ScInGa₂O₆ (space group R3) (+1.5% biaxial strain in the (0001) plane) was studied in PBEsol, where its energy relative to the unstrained cell equals 5.532 meV/atom and its mean in-plane stress, positive in tension equals 5.641 GPa.